Calculated properties

ordered PdS0.5Se0.5 [P-4m2] by rSCAN (remark: doubtful: it includes the strain energy of another functional's geometry) → energy of formation -0.39 eV per atom
KHBr2 [R-3m] by r2SCAN+D3(BJ) → energy of formation -1.25 eV per atom
Hf3P4Sc [P3m1] by DFT-PBEsol → energy of formation -1.41 eV per atom
TaZr5 [P-62m] by OFR2 → energy of formation 0.10 eV per atom
CrNTi [P4/nmm] by DFT-HSE06 → energy of formation -0.87 eV per atom
Ir5Ti [Cmmm] by PET-OMat-S (machine-learned potential) → energy of formation -0.45 eV per atom
Al2Au4ScTi [P4/mmm] by MACE-MPA-0 (machine-learned potential) → energy of formation -0.57 eV per atom
AsO4P [Cmcm] by DFT-r2SCAN → energy of formation -1.83 eV per atom
RbBa2O6At [R-3] by LAK (remark: doubtful: it includes the strain energy of another functional's geometry) → energy of formation -1.89 eV per atom
KS2Y [P-3m1] by DFT-r2SCAN → energy of formation -2.17 eV per atom
Al3AsP2 [I-4m2] by DFT (LDA) → energy of formation -0.57 eV per atom
O6P2Ra [P-31m] by r2SCAN+D4 → energy of formation -2.48 eV per atom
AlGa2P2Sb [Cm] by DFT-r2SCAN → energy of formation -0.43 eV per atom
AlB2-type hafnium diboride by DFT (LDA) → energy of formation -1.10 eV per atom [measured: formation enthalpy = -336.1 kJ/mol (298 K)]
AuCuZr2 [I4/mmm] by DFT-r2SCAN → energy of formation -0.29 eV per atom
InPtRu2 [I4/mmm] by SCAN (remark: doubtful: it includes the strain energy of another functional's geometry) → energy of formation 0.11 eV per atom
Ba4Cl5Sb [Immm] by DFT-PBEsol → energy of formation -2.22 eV per atom
Rb2NaCaF6 [Fm-3m] by DFT-r2SCAN → energy of formation -2.97 eV per atom
Pt2S5SeTi [P3m1] by HSE06+D3(BJ) → energy of formation -0.83 eV per atom
BiInO3 [Cm] by DFT-HSE06 → energy of formation -1.31 eV per atom
BaHBr2 [P2/m] by DFT-PBEsol → energy of formation -1.80 eV per atom
BaCl2O4Sb2Sr [Amm2] by DFT-PBEsol → energy of formation -2.16 eV per atom
CdSe2Sn [P4/mmm] by DFT-r2SCAN → energy of formation -0.52 eV per atom
CuNa2O2Rb [I4/mmm] by DFT-PBEsol → energy of formation -1.11 eV per atom